Computed values

Calculations on Bi2In2Te3S3 (Pm, no. 6) with rev-vdW-DF2 yield an atomic volume of 29 Å³/atom.
With PET-OMAD-S (machine-learned potential), we obtain for Al4PAsBiSb (Pm) an atomic volume of 26 Å³/atom.
Calculations on ScAuIn (P6_3/mmc, no. 194) with PBEsol yield an atomic volume of 20 Å³/atom.
Calculations on Ru3Al2Ge (P2/m) with PET-MAD-S 1.6 (machine-learned potential) yield an atomic volume of 13 Å³/atom.